Simulation summary

r2SCAN meta-GGA run on Rb2GeW3O12 (#5) finished: modulus of the germanium nuclear quadrupole coupling e²Qq/h = 5.36 MHz, highest pure quadrupole resonance frequency of germanium = 0.874 MHz
r2SCAN meta-GGA run on MnPd5Ge (#123) finished: modulus of the germanium nuclear quadrupole coupling e²Qq/h = 2.19 MHz, highest pure quadrupole resonance frequency of germanium = 0.365 MHz
r2SCAN+rVV10 run on Cs2MgHf2Te6 (#12) finished: modulus of the magnesium nuclear quadrupole coupling e²Qq/h = 1.57 MHz, highest pure quadrupole resonance frequency of magnesium = 0.443 MHz, EFG tensor eigenvalue Vzz for Hf = -3.89 ×10²¹ V/m², ηQ(Hf) = 0.17, modulus of the hafnium nuclear quadrupole coupling e²Qq/h = 317 MHz, highest pure quadrupole resonance frequency of hafnium = 67.8 MHz
r2SCAN meta-GGA run on BaSrAgZn (#38) finished: modulus of the strontium nuclear quadrupole coupling e²Qq/h = 15.9 MHz, highest pure quadrupole resonance frequency of strontium = 2.51 MHz, EFG tensor eigenvalue Vzz for Ag = -6.50 ×10²¹ V/m², ηQ(Ag) = 0.30, EFG tensor eigenvalue Vzz for Zn = 3.46 ×10²¹ V/m², ηQ(Zn) = 0.02
r2SCAN meta-GGA run on Y3RhGa3Sn2 (#189) finished: modulus of the gallium nuclear quadrupole coupling e²Qq/h = 38.6 MHz, highest pure quadrupole resonance frequency of gallium = 19.3 MHz, EFG tensor eigenvalue Vzz for Sn = -17.5 ×10²¹ V/m², ηQ(Sn) = 0.00
r2SCAN+U run on LiY5Mo2O12 (#8) finished: modulus of the molybdenum nuclear quadrupole coupling e²Qq/h = 5.39 MHz, highest pure quadrupole resonance frequency of molybdenum = 1.47 MHz
r2SCAN+rVV10 run on Cs2Li2NpS4 (#12) finished: modulus of the lithium nuclear quadrupole coupling e²Qq/h = 0.054 MHz, highest pure quadrupole resonance frequency of lithium = 0.031 MHz
r2SCAN meta-GGA run on K2Ga2Sb2O7 (#164) finished: modulus of the gallium nuclear quadrupole coupling e²Qq/h = 4.12 MHz, highest pure quadrupole resonance frequency of gallium = 2.06 MHz, EFG tensor eigenvalue Vzz for Sb = -34.1 ×10²¹ V/m², ηQ(Sb) = 0.00, modulus of the antimony nuclear quadrupole coupling e²Qq/h = 448 MHz, highest pure quadrupole resonance frequency of antimony = 134 MHz
r2SCAN meta-GGA run on Ca2BiTaO6 (#11) finished: modulus of the tantalum nuclear quadrupole coupling e²Qq/h = 2605 MHz, highest pure quadrupole resonance frequency of tantalum = 558 MHz
r2SCAN meta-GGA run on AlZr3N2 (#194) finished: modulus of the nitrogen nuclear quadrupole coupling e²Qq/h = 0.154 MHz, highest pure quadrupole resonance frequency of nitrogen = 0.116 MHz
r2SCAN+U run on BaCuFeCmO5 (#99) finished: modulus of the copper nuclear quadrupole coupling e²Qq/h = 60.3 MHz, highest pure quadrupole resonance frequency of copper = 30.1 MHz, EFG tensor eigenvalue Vzz for Fe = -0.68 ×10²¹ V/m², ηQ(Fe) = 0.32
r2SCAN meta-GGA run on LaTiRh (#129) finished: modulus of the titanium nuclear quadrupole coupling e²Qq/h = 20.2 MHz, highest pure quadrupole resonance frequency of titanium = 4.33 MHz, EFG tensor eigenvalue Vzz for Rh = 3.68 ×10²¹ V/m², ηQ(Rh) = 0.00